DFT results

PBEsol predicts that a palladium-for-copper substitution (next to 4 Ag and 8 Al) in orthorhombic AgCu3Al12 (No. 69) (1 in 6) (remark: doubtful: it relaxed to a cell whose proportions differ from the given one's by over 8%) has a density of states within about 0.4 eV of the Fermi energy of 0.303 states/eV per atom.

HSE06 predicts that LaOs2B2 (Fddd) has a density of states within about 0.4 eV of the Fermi energy of 0.313 states/eV per atom.

PBEsol predicts that a neutral Sn vacancy (next to 6 Cu and 2 Ni) in AgCuNiSn (R-3m) (32-atom cell) has a density of states within about 0.4 eV of the Fermi energy of 0.418 states/eV per atom.

r2SCAN+SOC gives the neutral platinum vacancy in trigonal PtCu2Al2 (No. 156) (30-atom cell) a density of states within about 0.4 eV of the Fermi energy of 0.341 states/eV per atom.

rMS-RPBEl gives cubic Ti6Co7Al16 (No. 225) a density of states within about 0.4 eV of the Fermi energy of 0.729 states/eV per atom.

N12 predicts that a sheet of ScGeTe3 has a density of states within about 0.4 eV of the Fermi energy of 0.455 states/eV per atom.

SOGGA gives Ni substituting for Pd (next to 4 In, 6 Pd and 4 Zn) in Pd3ZnIn2 (P4/mmm) (1 in 12) a density of states within about 0.4 eV of the Fermi energy of 0.398 states/eV per atom.

r2SCAN gives a germanium-for-copper substitution (site 2 of 2) in famatinite-type Cu3AsSe4 (1 in 12) a density of states within about 0.4 eV of the Fermi energy of 0.403 states/eV per atom.

optB86b-vdW predicts that the neutral phosphorus vacancy (site 3 of 3) in rhombohedral AsP3 (No. 160) (64-atom cell) has a density of states within about 0.4 eV of the Fermi energy of 0.162 states/eV per atom.

r2SCAN gives a tantalum-for-titanium substitution in A15 Ti3Pt (1 in 24) a density of states within about 0.4 eV of the Fermi energy of 1.107 states/eV per atom.

HSE06 gives the neutral iron vacancy (next to 1 Co and 5 Fe) in trigonal Nb3Fe7CoAl (No. 156) (36-atom cell) (remark: not the ground state) a density of states within about 0.4 eV of the Fermi energy of 0.469 states/eV per atom, a spin polarization around the Fermi energy of 13.78 %, a total spin moment per cell of 52.59 Bohr magnetons and a largest local spin magnetic moment μ_spin of 3.111 Bohr magnetons.

PBEsol gives a neutral Pd vacancy in MoPd2 (I4/mmm) (27-atom cell) a density of states within about 0.4 eV of the Fermi energy of 0.754 states/eV per atom.

LDA predicts that tetragonal La2Zn3InAl4 (No. 115) has a density of states within about 0.4 eV of the Fermi energy of 0.252 states/eV per atom.

HSE12s gives neutral vanadium on the chromium site (next to 1 Cr and 7 V) in orthorhombic V13Cr3 (No. 38) (32-atom cell) a density of states within about 0.4 eV of the Fermi energy of 1.108 states/eV per atom.

HSE06 predicts that Nb2Cr3Si (P63/mmc) has a density of states within about 0.4 eV of the Fermi energy of 0.317 states/eV per atom.

TM predicts that a neutral Ga-on-Ag antisite in Ag6InGa8 (R-3) (30-atom cell) has a density of states within about 0.4 eV of the Fermi energy of 0.298 states/eV per atom.

rev-vdW-DF2 gives Hf2Ta2SSe7 (P3m1) a density of states within about 0.4 eV of the Fermi energy of 0.362 states/eV per atom.

MS-PBEl gives L21 FeCo2Ga a density of states within about 0.4 eV of the Fermi energy of 0.380 states/eV per atom, a spin polarization around the Fermi energy of 13.59 % and a largest local spin magnetic moment μ_spin of 2.808 Bohr magnetons.

PBEsol gives neutral aluminum on the tungsten site (site 3 of 4) in trigonal NbW4AlN6 (No. 156) (48-atom cell) a density of states within about 0.4 eV of the Fermi energy of 0.541 states/eV per atom.

HSE06 gives neutral niobium on the molybdenum site (site 3 of 3) in tetragonal ordered Ta0.5Nb0.5Mo3 (No. 123) (32-atom cell) a density of states within about 0.4 eV of the Fermi energy of 0.427 states/eV per atom.

r2SCAN predicts that a platinum-for-cobalt substitution (next to 6 Sc and 3 Zn) in trigonal ScCoZn (No. 157) (1 in 9) has a density of states within about 0.4 eV of the Fermi energy of 0.726 states/eV per atom.

r2SCAN gives neutral lanthanum on the zinc site (site 2 of 3) in tetragonal MgLa2Pt3Zn4 (No. 115) (30-atom cell) a density of states within about 0.4 eV of the Fermi energy of 0.528 states/eV per atom.

LDA gives cubic Ti3VN4 (No. 221) a density of states within about 0.4 eV of the Fermi energy of 0.528 states/eV per atom and a largest local spin magnetic moment μ_spin of 0.000 Bohr magnetons.

vdW-DF2 gives Te substituting for Se in Sc5Se4S (I4/m) (1 in 12) a density of states within about 0.4 eV of the Fermi energy of 0.576 states/eV per atom.

MS-B86bl gives a zinc-for-niobium substitution (site 1 of 3) in 4H-niobium diselenide (No. 187) (6.25% Zn) (remark: doubtful: the cells may differ in a second way, such as a distortion that only some of them made, so their differences needn't come from the stated change) a density of states within about 0.4 eV of the Fermi energy of 0.639 states/eV per atom.

PBEsol predicts that a neutral Cu-on-Se antisite (next to 1 Cu and 3 Ti) in CuTi4InSe8 (I-4m2) (28-atom cell) has a density of states within about 0.4 eV of the Fermi energy of 0.634 states/eV per atom, a spin polarization around the Fermi energy of 25.11 %, a total spin moment per cell of 4.769 Bohr magnetons and a largest local spin magnetic moment μ_spin of 0.534 Bohr magnetons.

optB88-vdW gives neutral selenium on the tantalum site in trigonal Hf2TaS4Se2 (No. 156) (36-atom cell) a density of states within about 0.4 eV of the Fermi energy of 0.231 states/eV per atom.

PBEsol gives Ni3Au2CuSn6 (P-3m1) a density of states within about 0.4 eV of the Fermi energy of 0.430 states/eV per atom.

r2SCAN predicts that an oxygen-for-sulfur substitution in cubic Cu3AsS4 (No. 215) (1 in 16) has a density of states within about 0.4 eV of the Fermi energy of 0.337 states/eV per atom.

PBEsol gives a neutral interstitial carbon atom in monoclinic Pd3Ni5Ge4 (No. 6) (24-atom cell) a density of states within about 0.4 eV of the Fermi energy of 0.479 states/eV per atom.

AM05 gives In substituting for Zn (8-fold site) in Ca2Zn3Ga4Sn (C222) (1 in 9) a density of states within about 0.4 eV of the Fermi energy of 0.260 states/eV per atom.

PBEsol predicts that Ti3MoSi4 (Pmmm) has a density of states within about 0.4 eV of the Fermi energy of 0.623 states/eV per atom.